compound	space group	system	functional	remark	result
GaN(101̄0) with one NH₂ adsorbed at each top-layer Ga site and one H at each top-layer N site	-	F atom (no bond to the surface; accepting 3 H bonds from N) of reacted HF (split into F (with no bond to the surface) and H (on N)), coverage 1.01 per nm²	HSE06 ΔSCF on r2SCAN+rVV10 geometries	not checked against measurements; other products may be lower	core-level F 1s binding-energy shift (relative to F bonded to H in gaseous HF) -7.62 eV
elemental silver (Ag)	Fm3̄m, No. 225	Sc substituting for Ag at the (111) coherent twin boundary	r2SCAN (VASP)	-	relaxation volume (far from the fault) -1.8 Å³
amorphous In-Ga-Zn oxide (In:Ga:Zn = 1:4:1)	-	O atom (of a hydroxyl; neighbours Zn at 1.99 Å (which has 4 O), Ga at 2.04 Å (5 O), Zn at 2.17 Å (4 O); H at 0.983 Å; 0.98 Å from the defect) at an O vacancy holding two H (charge +2; as one H on metal and a hydroxyl; the missing O was bonded to 1 In, 1 Ga and 1 Zn; nearest metals Ga at 2.1 Å, Zn at 2.2 Å, In at 2.7 Å, Ga at 2.8 Å and Zn at 3.1 Å)	LAK on r2SCAN geometries	such values missed their lab check; a learned potential made the glass	quadrupole coupling C_Q of ¹⁷O -5.31 MHz; field-gradient asymmetry η 0.67
P diffusion along the coincidence-site-lattice interface between Ir(111) and O-terminated α-quartz SiO₂(0001)	-	matched at 13:4 surface cells, rotated by 13.9°, SiO2 strained by -0.4% and -0.4%	DFT (PBEsol)	the same calculation in r2SCAN missed its lab check; an idealized interface; metastable, as the host can rebuild around the defect	segregation energy from its most stable site in bulk Ir (negative if bound) -3.46 eV
bare W(110)	-	reaction Me* → CH2* + H* (ligand's decomposition on a metal; following CH4 → Me* + H), 1.13 nm² cell	r2SCAN+rVV10	-	C-H distance at the transition state (a bond that the reaction breaks) 1.57 Å; lower bound on the transition state's imaginary frequency 1106 cm-1
Rh in place of one Mo atom 1.7 Å below the Si-terminated hexagonal MoSi2(10-11) surface	-	-	BEEF-vdW on rescaled rev-vdW-DF2 geometries	the same calculation in rev-vdW-DF2 missed its lab check on pure metals	substitution energy (Rh taken from solid Rh, Mo returned to solid Mo) -0.08 eV; segregation energy (from the like site 4.6 Å deep, negative if this site is favored) -0.48 eV
gas-phase Rh(C₂H₄)₂(acac) + SiH₂Cl₂ oxidative addition yielding RhH(SiHCl₂)(C₂H₄)₂(acac)	-	acac: acetylacetonate	ωB97X-D3(BJ)	-	Hirshfeld charge on the Rh in the first reactant 0.36 e; Si-H distance (reacting bond in the second reactant) 1.47 Å; Si-H Mayer bond order (reacting bond in the second reactant) 0.94; Hirshfeld charge on the Si in the second reactant 0.35 e
*CH₃CH₂OH → *CH₂CH₂OH + *H on CH₂CHCH₂*-precovered Ru(0001), 2.9 CH₂CHCH₂* nm⁻²	-	1.02 nm² cell	harmonic transition-state theory on optB88-vdW//rev-vdW-DF2	the same calculation in rev-vdW-DF2 missed its lab check on clean surfaces' barriers	log10 of the forward rate constant in s⁻¹ (200 °C) 2.8; log10 of the forward rate constant in s⁻¹ (300 °C) 4.3; log10 of the forward rate constant in s⁻¹ (400 °C) 5.4; log10 of the backward rate constant in s⁻¹ (300 °C, per site at unit coverages) 4.4